monoclinic Na2Li2TaNb3Te8 (Cm, monoclinic) by PET-MAD-S 1.6 (machine-learned potential) => B_0 50 GPa
H2CoO2 (P-3m1), sheet, 2 layers by rev-vdW-DF2 => density of states within about 0.2 eV of the Fermi energy 0.884 states/eV per atom, spin polarization ratio near the Fermi energy -99.85 %, maximum site-projected spin moment 2.608 Bohr magnetons